DFT results

r²SCAN+rVV10 run on clean AlSb(110) surface, neutral Ge atom on Al's site, 1.61 nm² slab cell finished: mean length of the Ge atom's bonds to the host (in the top atomic layer) = 2.66 Å, mean length of the Ge atom's bonds to the host (in the second atomic layer) = 2.71 Å, mean length of the Ge atom's bonds to the host (in the third atomic layer) = 2.70 Å, mean length of the Ge atom's bonds to the host (in the fourth atomic layer) = 2.73 Å, mean length of the Ge atom's bonds to the host (in the sixth atomic layer) = 2.74 Å